Simulation summary

formula; case; functional; remark; result
non-crystalline In–Ga–Zn oxide with [In]:[Ga]:[Zn] = 3:1:1; "In atom (bonded to 5 O; 3.88 Å from the defect) at interstitial H (charge -1; as a hydroxyl; nearest metals Ga at 2.4 Å, In at 2.5 Å, In at 2.6 Å, Ga at 2.9 Å and In at 3.1 Å)"; r2SCAN; "such values missed their lab check, which had only other elements; a learned potential made the glass; it may ionize in a larger cell; metals trap two of the electrons, and in HSE06 such forms are almost never as stable as charge +1; includes a lasting rearrangement of the glass"; "C_Q (e²qQ/h) of ¹¹⁵In 126 MHz; electric-field-gradient (EFG) asymmetry η 0.42"
amorphous InGaO_x (In/Ga = 2/1); "In atom (bonded to 6 O; 3.16 Å from the defect) at interstitial H (charge -1; as H on metal; nearest metals In at 1.9 Å, In at 1.9 Å, Ga at 2.6 Å, In at 3.2 Å and Ga at 3.3 Å)"; HSE06 on r2SCAN geometries; "such values missed their lab check, which had only other elements; a learned potential made the glass; usually not the lowest form at this charge; includes a lasting rearrangement of the glass"; C_Q (e²qQ/h) of ¹¹⁵In 145 MHz
non-crystalline In–Ga–Zn oxide with [In]:[Ga]:[Zn] = 4:1:1; "In atom (bonded to 6 O; 3.89 Å from the defect) at an O vacancy holding one H (charge -1; as H on metal; the missing O was bonded to 4 In; nearest metals In at 1.6 Å, In at 2.0 Å, In at 2.3 Å, In at 2.7 Å and In at 3.8 Å)"; LAK on r2SCAN geometries; "such values missed their lab check, which had only other elements; a learned potential made the glass; it may ionize in a larger cell; metals trap two of the electrons, and in HSE06 such forms are almost never as stable as charge +1"; C_Q (e²qQ/h) of ¹¹⁵In -200 MHz
amorphous InZnO_x (In/Zn = 2/1); In atom (bonded to 5 O at 2.10 to 2.17 Å), defect-free, melt-quenched sample 5; LAK on r2SCAN geometries; "such values missed their lab check, which had only other elements; a learned potential made the glass; the sign means little, as η is near 1"; C_Q (e²qQ/h) of ¹¹⁵In 208 MHz
amorphous InGaO_x (In/Ga = 1/1); In atom (bonded to 5 O at 2.05 to 2.37 Å) (the lower in coupling of 2 such), defect-free, melt-quenched sample 8; LAK on r2SCAN geometries; "such values missed their lab check, which had only other elements; a learned potential made the glass"; C_Q (e²qQ/h) of ¹¹⁵In -257 MHz
non-crystalline In–Ga–Zn oxide with [In]:[Ga]:[Zn] = 5:1:6; In atom (bonded to 5 O at 2.12 to 2.34 Å), defect-free, melt-quenched sample 6; LAK on r2SCAN geometries; "such values missed their lab check, which had only other elements; a learned potential made the glass"; C_Q (e²qQ/h) of ¹¹⁵In 243 MHz
amorphous In-Zn oxide (In:Zn = 1:3); "In atom (bonded to 4 O; 3.70 Å from the defect) at an O vacancy (charge +2; the missing O was bonded to 4 Zn; nearest metals Zn at 1.9 Å, Zn at 2.1 Å, Zn at 2.4 Å, Zn at 2.9 Å and Zn at 2.9 Å)"; r2SCAN; "such values missed their lab check, which had only other elements; a learned potential made the glass"; "C_Q (e²qQ/h) of ¹¹⁵In -239 MHz; electric-field-gradient (EFG) asymmetry η 0.61"
amorphous In-Zn oxide (In:Zn = 5:1); "In atom (neighbours O at 2.10, 2.16, 2.16, 2.21, 2.22 and 2.35 Å; nearest metal In at 2.95 Å; 2.31 Å from the defect) at an O vacancy (charge +2; the missing O was bonded to 4 In; nearest metals In at 2.3 Å, In at 2.7 Å, In at 2.7 Å, In at 2.9 Å and In at 3.5 Å)"; r2SCAN; "such values missed their lab check, which had only other elements; a learned potential made the glass; includes a lasting rearrangement of the glass"; "C_Q (e²qQ/h) of ¹¹⁵In 210 MHz; electric-field-gradient (EFG) asymmetry η 0.69"